Computed values

Calculations on Pd-for-W substitution in amorphous Ru₄₆W₂₈N₂₆ (arithmetic mean over sites) with RPBE on r2SCAN geometries (remark: not checked against measurements; a learned potential made the glass; some hops end in hardly any well; only 2 sites gave a value; sites were chosen for an easy hop of the host's atom) yield a jump barrier into an adjacent tungsten vacancy of 0.97 eV and a ΔQ relative to W self-diffusion (ΔEm − Eb, vacancy mechanism, Eb > 0 for attraction) of -0.26 eV.
With r²SCAN, we obtain for Ge-for-W substitution in amorphous W₃₆Si₁₄N₅₀ (arithmetic mean over sites) (remark: not checked against measurements; a learned potential made the glass; some hops end in hardly any well; the glass settled further at some sites; sites were chosen for an easy hop of the host's atom) a jump barrier into an adjacent tungsten vacancy of 0.67 eV.